First-principles data

crystal & space group & case & functional & remark & result & experimental value \\
\hline
SnBiTe3 & P21/m & - & DFT-PBEsol & - & energy of formation -0.17 eV per atom & - \\
Hf4TeSe3 & C2 & -1.6% biaxial strain in the (010) plane & DFT-r2SCAN & - & longest distance from Se to its first shell of neighbours 2.778 Å; strain normal to the (010) plane 1.473 % & - \\
ScC2 & C2/m & - & DFT (LDA) & - & volume 10.5 Å³ per atom & - \\
LiHS & Pmc2₁, No. 26 & - & HSE06@PBE & - & theoretical band gap 4.56 eV & - \\
AgFe₂SbTe₄ & Aem2, No. 39 & - & mBEEF & - & density of states within about 0.4 eV of the Fermi level 0.505 states/eV per atom; spin polarisation near the Fermi level -0.19 %; largest spin moment on one atom 2.961 μB & - \\
Nb₂Co₃Cu & R3̄m, No. 166 & - & MVS & - & density of states within about 0.2 eV of the Fermi level 1.335 states/eV per atom & - \\
Fe5Pd & P-3m1 & - & DFT-HSE06 & - & density of states within about 0.2 eV of the Fermi level 0.366 states/eV per atom; spin polarisation near the Fermi level -42.34 %; largest spin moment on one atom 3.250 μB & - \\
L10 FeNi & - & external pressure of 8 GPa & DFT-PBEsol & - & lattice constant a 2.433 Å; lattice constant c 3.502 Å; density 9.172 g/cm³; mean distance to the nearest neighbour 2.433 Å; shortest distance from Fe to its first shell of neighbours 2.433 Å; longest distance from Fe to its first shell of neighbours 2.455 Å & FeNi (tetrataenite, P4/mmm) at ambient pressure: a = 2.533, c = 3.582 Å (X-ray diffraction), density 8.28 g/cm³ \\
AlInSi2O6 & P312 & - & rev-vdW-DF2 & - & volume 12.9 Å³ per atom & - \\
HfWTi₂Si₄ & Pmm2, No. 25 & - & DFT-PBEsol & - & volume 15.2 Å³ per atom & - \\
spinel Co₃Se₄ & Fd3̄m, No. 227 & - & PET-OMat-S (machine-learned potential) & - & bulk modulus 101 GPa & - \\
Pt₆ZnSb & P4/mmm, No. 123 & under biaxial strain of +2.4% in the (001) plane & LDA (VWN) & - & density of states within about 0.2 eV of the Fermi level 0.585 states/eV per atom & - \\
AgInSn & C2/m, No. 12 & uniaxial [001] strain of +1% & DFT-HSE06 & doubtful: it relaxed to a cell whose proportions differ from the given one's by over 8% & density of states within about 0.2 eV of the Fermi level 0.407 states/eV per atom; energy relative to the unstrained cell 0.333 meV/atom; uniaxial stress, positive in tension 0.272 GPa & - \\
Mo3CAs & Cmcm & - & PET-OMAD-S (machine-learned potential) & - & shear modulus (Hill average) 62.89 GPa; Young's modulus (Hill average) 172.0 GPa; Poisson's ratio (Hill average) 0.367; longitudinal speed of sound in a polycrystal 5.671 km/s; transverse speed of sound in a polycrystal 2.597 km/s; elastic Debye temperature 367.3 K & - \\
InScN2 & P3m1 & - & DFT (LDA) & doubtful: it includes the strain energy of another functional's geometry & energy of formation -1.28 eV per atom & - \\
Co4RuNi & P-6m2 & - & MS-B86bl & - & energy of formation 0.08 eV per atom & - \\
NpNi₂Ge₂ & P4/mmm, No. 123 & - & DFT-PBEsol & - & net moment 0.01 μB per atom & - \\
NaAu₃ZrTe₄ & P4̄2m, No. 111 & under biaxial strain of -3.6% in the (100) plane & DFT-r2SCAN & doubtful & hole mass (harmonic mean over directions) 0.590 m_e & - \\
CuGeSiP₃ & Cm, No. 8 & - & DFT-HSE06 & doubtful: it includes the strain energy of another functional's geometry & energy of formation -0.13 eV per atom & - \\
Pt₉AuSn₂ & P4/mmm, No. 123 & - & DFT-PBEsol & - & volume 15.9 Å³ per atom & - \\
Zn3CdHfO6 & R3m & - & r²SCAN-L & - & theoretical band gap 0.00 eV & - \\
Pd₅Pt & P6̄2m, No. 189 & at the lattice parameters of Pd₅Ni & HSEsol & - & density of states within about 0.2 eV of the Fermi level 1.346 states/eV per atom & - \\
In₆O & R3̄m, No. 166 & - & PET-OMAD-S (machine-learned potential) & - & lowest optical phonon at the zone centre (negative if imaginary) 25.50 cm⁻¹ & - \\
PuCo₃ & R3̄m, No. 166 & under biaxial strain of +1% in the (0001) plane & DFT-PBEsol & doubtful & volume 13.5 Å³ per atom & - \\